| compound | space group | system | functional | remark | E_form (EF at midgap) [eV] |
|---|---|---|---|---|---|
| orthorhombic HfP2S6 | Fdd2 | O_S defect, Wyckoff position 16b at (0.01, 0.27, 0.33), most favourable chemical potential limit for the defect | r2SCAN+rVV10 with HSE06 band edges | - | 0.29 |
| double perovskite Sr2YTaO6 | - | Va_Y defect, under the most favorable growth conditions for the defect | r2SCAN with HSE06 band edges | further charges may be stable | 0.95 |
| Cd3BeS4 | I-42m | In on Cd's site, site 4d at 0 0.5 0.25, in the growth that favours it most | r2SCAN with HSE06 band edges | further charges may be stable | -0.41 |
| orthorhombic Ca3SiO | Imma | Ho_Ca defect, crystallographic site 4e at (0, 0.25, 0.04), synthesis conditions most favoring the defect | r2SCAN with HSE06 band edges | - | 0.17 |
| monoclinic TeSeO4 | Cc | N_O defect, 4a (0.19, 0.39, 0.18), allowed μi giving the lowest defect ΔHf | r2SCAN with HSE06 band edges | further charges may be stable | 3.00 |
| tetragonal CsNaTe | P4/nmm | F_Te defect, under the most favorable growth conditions for the defect | r2SCAN+rVV10 with HSE06 band edges | - | 0.42 |
| Hg2ZnS3 | Cmc21 | N on S's site, site 4a at 0 0.36 0.85, in the growth that favours it most | r2SCAN with HSE06 band edges | - | 3.84 |
| orthorhombic Au2O3 | Fdd2 | Cu_i defect, μi fixed by the host's decomposition phases | r2SCAN with HSE06 band edges | - | 2.04 |
| monoclinic Cd3Te2Se | Cc | In_Cd defect, 4a (0.0, 0.24, 0.52), allowed μi giving the lowest defect ΔHf | r2SCAN+rVV10 with HSE06 band edges | - | -0.16 |
| BaSnF6 | R-3 | Nd on Ba's site, in the growth that favours it most | r2SCAN with HSE06 band edges | - | -0.31 |
| Ba2In5P5 | Pnma | Ge on P's site, site 4c at 0.3 0.25 0.12, in the growth that favours it most | r2SCAN+rVV10 with HSE06 band edges | - | -0.03 |
| hexagonal LiTaO2 | P63/mmc | H_i defect, under the most favorable growth conditions for the defect | r2SCAN with HSE06 band edges | further charges may be stable | 2.78 |
| half-Heusler ScPdSb | - | O_Sb defect, under the most favorable growth conditions for the defect | r2SCAN with HSE06 band edges | - | 4.53 |
| monoclinic InSbSe | Cm | Va_Sb defect, 2a (0.68, 0, 0.56), allowed μi giving the lowest defect ΔHf | r2SCAN+rVV10 with HSE06 band edges | - | 1.48 |
| trigonal Pd3P2S8 | P-3m1 | F_S defect, Wyckoff position 2d (1/3, 2/3, 0.6), most favorable growth conditions for the defect | r2SCAN+rVV10 with HSE06 band edges | - | 0.84 |
| orthorhombic CdSbS2Cl | Pnma | H_i defect, under the most favorable growth conditions for the defect | r2SCAN with HSE06 band edges | - | 1.37 |